Simulation summary

Task: estimate the r²SCAN result for dangling bond on a silicon atom with two Si and one O nearest neighbors, in the vicinity of the HfO2/Si(001) interface (0.4 Å into the Si from interface 1, the upper (001) face of Si against HfO2, total charge +1, reaction: among the atoms of Si-H + H in a bond of the channel, a step that breaks Si-H, Si-O and Si-H and forms Si-Si, Si-H, O-H and Hf-O) (remark: one path at one site in one model; not checked against measurements).
Answer: ΔEIS relative to a lone neutral dangling bond, H2 gas and a hole at Ev of Si -2.20 eV and EFS relative to isolated DB⁰ + H2(g) + h⁺ at the Si VBM -1.32 eV

Task: estimate the r²SCAN result for three-coordinated Si defect (2 × Si, 1 × O neighbors) near the interface of Si(001) with a SiO2/HfO2 stack, SiO2 next to the Si (0.5 Å into the Si from interface 4, the lower (001) face of Si against SiO2, total charge +1, reaction: Si-H + H on an anion → bare Si + H2) (remark: one path at one site in one model; the reactants have a lower arrangement; the same calculation in HSE06 missed its lab check).
Answer: ΔEIS relative to a lone neutral dangling bond, H2 gas and a hole at Ev of Si -0.32 eV

Q: What does r²SCAN give for a Si dangling bond (backed by three O) near the interface of SiO2 on Si(001) (3.1 Å into the amorphous SiO2 from interface 1, total charge +1, reaction: Si-H + H on an anion → bare Si + H2) (remark: one path at one site in one model; the H2 is bound to the site; the same calculation in HSE06 missed its lab check)?
A: The ΔEIS relative to a lone neutral dangling bond, H2 gas and a hole at Ev of Si is -0.93 eV, the transition-state energy ETS referenced to an isolated neutral DB, H2(g) and a hole at the silicon valence band edge is 0.10 eV and the EFS relative to isolated DB⁰ + H2(g) + h⁺ at the Si VBM is -0.07 eV.

Task: estimate the HISS result for Si dangling bond with two N and one O back bonds near the Si(001)/Si2N2O interface (3.4 Å into the amorphous Si2N2O from interface 2, total charge +1, reaction: Si-H + H on an anion → bare Si + H2) (remark: one path at one site in one model; the bonds that change differ from those named; the reactants have a lower arrangement; not checked against measurements).
Answer: ΔEIS relative to a lone neutral dangling bond, H2 gas and a hole at Ev of Si -1.01 eV